First-principles data

Crystal  Space group  Case  Theory  Remark  Result
Zr2N2S  P-3m1, trigonal  -1% biaxial strain in the (0001) plane  mBJ  -  direction-averaged hole mass mh (harmonic mean) 0.498 m0
B2 PdCu  -  at 5 GPa  r²SCAN  doubtful  density of states N(E) averaged over approximately EF ± 0.2 eV 0.568 states/eV per atom